First-principles data

Q: What does HSE give for a (10-10) slab of Fe₂Co₃Ga intermetallic in No. 164 (3.4 Å film)?
A: The DOS near EF (about ±0.2 eV) is 0.158 states/eV per atom, the spin polarisation of the electronic states near the Fermi level is 35.97 % and the largest single-site spin moment (m_max) is 3.338 μB.